DFT results

Formula  Symmetry  Case  Theory  Remark  300 K lattice-scattering resistivity in the basal plane [μΩ-cm]  Phonon-induced electrical resistivity in the c direction at 300 K [μΩ-cm]  Electron-phonon coupling constant λ  Electronic mean free path at T = 300 K [nm]
tetragonal ZrAlC2  P4/mmm  -  DFT-r2SCAN  -  47.21  16.35  0.995  3.573
tetragonal ZnZr3Ti2  P4/mmm  lattice parameters set to MgZr3Ti2 values  DFT-PBEsol  doubtful  153.1  229.8  2.585  0.973
tetragonal WNi2Al  P4/mmm  -  DFT-r2SCAN  -  16.56  28.08  0.623  4.456
tetragonal SrGe3Si  I4mm  -  DFT-r2SCAN  -  13.97  175.7  0.884  5.873